Within PET-OMAD-S (machine-learned potential), Hg3S2Te (I-4m2) is found to have a bulk modulus of 51 GPa.

PtOTe (P3m1) was studied in rVV10, where its bulk modulus equals 98 GPa.

Within PET-OMat-S (machine-learned potential), Mn2OTe (Pmm2) (remark: doubtful: it relaxed to a cell whose proportions differ from the given one's by over 8%) is found to have a bulk modulus of 60 GPa.

Within r2SCAN, B2 CaHg is found to have a bulk modulus of 42 GPa.

BaCaO2 (P-6m2) was studied in rigid-ion Morse (force field), where its bulk modulus equals 77 GPa.

When ZrN (Fm-3m) is measured, the bulk modulus is 248 GPa. rock-salt ZrN (Fm-3m) was studied in PET-OMAD-S (machine-learned potential), where its bulk modulus equals 240 GPa.

Within MACE-MPA-0+D3(BJ) (machine-learned potential), Zn2GaAl3O8 (Cm) is found to have a bulk modulus of 190 GPa.

K2CdZnBi2 (P-6m2) was studied in WC, where its bulk modulus equals 22 GPa.

Within PET-MAD-S 1.6 (machine-learned potential), TiSiC2 (P3m1) is found to have a bulk modulus of 182 GPa.

Within PET-OMat-S (machine-learned potential), Os4GeSi3 (R3) is found to have a bulk modulus of 199 GPa.

BeCd4Zn3S8 (Pm) was studied in MACE-MPA-0+D3(BJ) (machine-learned potential), where its bulk modulus equals 66 GPa.

Within PBEsol, C15 Laves phase BaPt2 is found to have a bulk modulus of 125 GPa.

Within PET-OMat-S (machine-learned potential), V6SnSb (Pm-3) is found to have a bulk modulus of 153 GPa.

AlCNi3 (Pm-3m) was studied in PBE, where its bulk modulus equals 202 GPa.

Within PET-MAD-S 1.6 (machine-learned potential), Hf3Si3N8 (R-3m) is found to have a bulk modulus of 254 GPa.

Measurements on TaC (Fm-3m) find a bulk modulus of 330 GPa. Within PBE, TaC (F-43m) is found to have a bulk modulus of 230 GPa.

When C (cubic, Fd-3m) is measured, the bulk modulus is 442 GPa (298 K). Within rev-vdW-DF2, lonsdaleite (C) (P63/mmc) is found to have a bulk modulus of 435 GPa.

Co2PtNi (Pmmm) was studied in EAM (force field), where its bulk modulus equals 191 GPa.

Experimentally, InN (wurtzite, P63mc) has a bulk modulus of 140 GPa (300 K, adiabatic, derived from measured elastic constants). Within PBE, InN (F-43m) is found to have a bulk modulus of 121 GPa.

Mn2SSe (P3m1) was studied in MACE-MPA-0 (machine-learned potential), where its bulk modulus equals 40 GPa.

Experimentally, Fe (Im-3m) has a bulk modulus of 170 GPa (293 K). Fe (Fm-3m) was studied in MACE-MPA-0 (machine-learned potential), where its bulk modulus equals 64 GPa.

In experiments on ZnY (Pm-3m), the bulk modulus is 62 GPa. B2 ZnY (Pm-3m) was studied in PBE, where its bulk modulus equals 61 GPa.

InAl2As3 (I-4m2) was studied in PBEsol, where its bulk modulus equals 66 GPa.

Measurements on Pd (Fm-3m) find a bulk modulus of 182 GPa (293 K). Within SevenNet-l3i5 (machine-learned potential), hcp Pd (P63/mmc) is found to have a bulk modulus of 164 GPa.